Computed values

Task: estimate the HSE06 hybrid DFT result for B on C's site with added H near the interface of SiO2 on 4H-SiC(11-20) (2.2 Å into the 4H-SiC from interface 1) (remark: one site in one model; includes a wider rearrangement of the stack; the passivant doesn't stay bonded at the defect; its depth differs with its charge; not checked against measurements).
Answer: detachment energy of hydrogen as a free atom, with the charge state staying at +3 2.55 eV, detachment energy of hydrogen as a free atom, with the charge state staying at +2 2.51 eV and energy gained on binding a free H atom with the Fermi level at the top of the 4H-SiC valence band 2.51 eV